Simulation summary

clean W(110), reaction Hf(NMe2)4 → Hf(NMe2)3* + NMe2* (Hf(NMe2)4 = tetrakis(dimethylamido)hafnium) at a full inhibitor layer of acetone (bound by acetone → C3H5O* + ½ H2; 4.7 per nm²), 10 Pa gas pressure, 1.48 nm² cell / transition-state theory on optB88-vdW//r²SCAN+rVV10 (remark: not checked against measurements; a structure isn't fully relaxed; from a constrained structure, not a true saddle; with estimated vibrations) / log10 of the rate constant of the reaction from the adsorbed state in s⁻¹ (250 °C) -25.8
amorphous HfO2 with 6.7 OH per nm², reaction Si(nPr)Cl3 → Si(nPr)Cl2* + Cl* (Si(nPr)Cl3 = trichloro(propyl)silane), 1.19 nm² cell / ωB97M-V//r²SCAN+rVV10 (remark: r2SCAN+rVV10 missed its lab check on barriers; a lower path may exist; includes a rearrangement of the surface; one patch of a glass that a learned potential made; other bonds change too) / activation barrier (from the adsorbed state) 0.55 eV